Simulation summary

With DFT-PBEsol, we obtain for a sheet of HfVSe4 a lattice parameter a of 3.514 Å, a cell length b of 6.103 Å, a ⟨d$_{NN}$⟩ of 2.540 Å, a vertical height h between the lowest and highest atoms of 3.228 Å, a shortest center-to-vertex distance in the Hf coordination polyhedron of 2.626 Å and a maximum first-shell bond length around hafnium of 2.629 Å.
With PBE+D3(BJ), we obtain for the titanium lead sulfide TiPb$_{2}$S$_{6}$ (P$\bar{3}$m1) (biaxially strained by -1.5% in the (0001) plane) a lattice parameter a of 3.628 Å, a lattice parameter c of 17.07 Å, a theoretical density of 5.587 g/cc, a ⟨d$_{NN}$⟩ of 2.587 Å, a shortest center-to-vertex distance in the Pb coordination polyhedron of 2.644 Å and a maximum first-shell bond length around lead of 2.647 Å.